{"formula": "amorphous InGaZnO4", "case": "H atom (neighbours Zn at 1.72 Å (which has 4 O), In at 1.79 Å (5 O); nearest O at 2.35 and 2.48 Å) at interstitial H (charge -1; as H on metal; nearest metals Zn at 1.7 Å, In at 1.8 Å, Zn at 2.8 Å, In at 2.8 Å and Ga at 2.9 Å)", "xc": "r²SCAN", "remark": "such values missed their lab check, which had only other elements; a learned potential made the glass; usually not the lowest form at this charge", "²H quadrupolar coupling constant (C_Q) [MHz]": 0.080, "EFG tensor asymmetry": 0.02}